First-principles data

TiNiSnS3, two-dimensional (2D) nanosheet
functional: r2SCAN
D(E) averaged from about 0.4 eV below to about 0.4 eV above E_F: 0.316 states/eV per atom

Ba4Si3Ge9 (space group Cm)
functional: PET-MAD-S 1.6 (machine-learned potential)
polycrystalline shear modulus in the Voigt-Reuss-Hill approximation: 17.02 GPa
Hill Young's modulus E_H: 41.50 GPa
maximum zone-centre phonon frequency ω_max of the modelled cell: 332.0 cm⁻¹
Poisson's ratio (Voigt–Reuss–Hill average): 0.219
polycrystalline longitudinal sound velocity: 2.963 km/s
S-wave velocity of the polycrystalline material: 1.777 km/s

Mg2MnSe3 (space group Cm), neutral Se vacancy (next to 2 Mg and 2 Mn), 30-atom cell
functional: HSE06
remark: not the ground state
calculated widest gap in the density of states around E_F: 2.402 eV
calculated gap between the highest occupied and lowest unoccupied levels: 2.402 eV
total magnetic moment per cell: 25 μ_B
largest on-site spin moment: 4.551 μ_B

MnIr4(110) surface (space group I4/m), 12.7 Å film
functional: HISS
remark: not the ground state
D(E) averaged from about 0.2 eV below to about 0.2 eV above E_F: 0.423 states/eV per atom
spin polarization near E_F: 15.12 %
largest on-site spin moment: 4.225 μ_B

RhAsP(001) surface (space group P21/c), 11.0 Å film
functional: r2SCAN
calculated E_gap: 0.00 eV

Al2In13Ga9Se24 (space group P31m), middle pair
functional: r2SCAN+D3(BJ)
lattice parameter a: 6.741 Å
lattice parameter c: 33.17 Å
d_min(Al–Al): 3.892 Å

ZnS (space group P3m1), Hf_Zn (site 2 of 8), 1 in 24
functional: r2SCAN
lattice parameter a: 3.828 Å
lattice parameter c: 25.02 Å
average distance from the dopant site to its 4 nearest neighbors: 2.483 Å
volumetric strain based on volume per atom: 1.345 %

La3Cr2N6(101) surface (space group I4/mmm), 11.2 Å film
functional: PBEsol
D(E) averaged from about 0.2 eV below to about 0.2 eV above E_F: 0.468 states/eV per atom
spin polarization near E_F: 27.77 %

CuGaTe2, (110) film, about 8 Å thick, with Se for the outermost Te
functional: SCAN
conduction band minimum below the vacuum level: 3.98 eV

RbBaHgBi (space group F-43m)
functional: PBEsol
mean atomic volume: 37.1 Å³/atom

GeSi5 (space group P-6m2), As_Si (site 2 of 5), 1 in 40
functional: PBEsol
substitution energy: 0.33 eV

TiW8 (space group I4/mmm)
functional: EAM (force field)
remark: without LO-TO splitting
highest-frequency Γ mode without LO–TO splitting: 284 cm⁻¹

L12 Ni3Sn (space group Pm-3m), Re substituting for Sn, 1 in 8
functional: PET-OMAD-S (machine-learned potential)
substitution energy: 0.97 eV

V3Mo5 (space group P4/mmm)
functional: r2SCAN
lattice parameter a: 3.085 Å
lattice parameter c: 12.31 Å

AgC4N3 (space group Ima2)
functional: HSE06+D3(BJ)
calculated widest gap in the density of states around E_F: 4.832 eV
calculated gap between the highest occupied and lowest unoccupied levels: 4.832 eV

Hf2Pt9Ga (space group P4/mmm)
functional: N12
D(E) averaged from about 0.4 eV below to about 0.4 eV above E_F: 0.393 states/eV per atom